Calculated properties

C6H5Ag2BrO5S [P21/c] by r²SCAN+rVV10 => average Ag Bader charge 0.68 e, average H Bader charge 0.32 e, average C Bader charge 0.05 e, average O Bader charge -1.33 e, average S Bader charge 3.37 e, average Br Bader charge -0.03 e
Cs₂OsCl₄F₂ [I4/mmm, tetragonal] by r²SCAN+rVV10 => average Cs Bader charge 0.89 e, average Os Bader charge 1.82 e, average Cl Bader charge -0.57 e, average F Bader charge -0.66 e